Q: What does PET-MAD-S 1.6 (machine-learned potential) give for orthorhombic Cd₂SSe (Pmc2₁) (Pmc21 ordering, 25% unlike pairs)?
A: The energy relative to the Pm order is 1.905 meV/atom.